DFT results

When the reaction O-H* + MoCl5 → O-MoCl4* + HCl at a full inhibitor layer of methanesulfonic acid (bound by MeSO3H + OH* → CH3SO3* + H2O; 3.4 per nm²) on amorphous SiO2 with 4.1×10¹⁴ OH/cm² (1.45 nm² cell) is calculated with r2SCAN+rVV10 (remark: not checked against measurements; a higher saddle may lie on the way; one patch of a glass that a learned potential made; the slab has a lower form), the transition-state energy relative to the separated reactants is 1.93 eV, the E_TS − E_IS, with the adsorbed state as initial state (IS) is 2.70 eV and the inhibitor-induced shift in transition-state energy (inhibited minus uninhibited surface, each at its best site) is 2.34 eV.